DFT results

[SevenNet-l3i5 (machine-learned potential)] TiGe (space group F4̄3m, no. 216) (remark: doubtful: the cell is unstable against strain in DFT): C11 = 38.61 GPa, C12 = 35.59 GPa, C44 = -1.07 GPa
[GGA-PBEsol] Ca₂ZnAs₂ (space group I4/mmm, no. 139) (remark: doubtful: the cell is unstable against strain in DFT): C11 = 82.04 GPa, C12 = 28.57 GPa, C13 = 7.13 GPa, C33 = 97.02 GPa, C44 = -5.38 GPa
[GGA-PBE] LiNbBr₃ (space group P6₃/mmc, no. 194): C11 = 27.34 GPa, C12 = 29.51 GPa, C13 = 9.07 GPa, C33 = 46.66 GPa, C44 = -1.30 GPa
[r²SCAN] δ-TiH₂ (remark: doubtful: the cell is unstable against strain in DFT): C11 = 102.6 GPa, C12 = 172.2 GPa, C44 = -40.81 GPa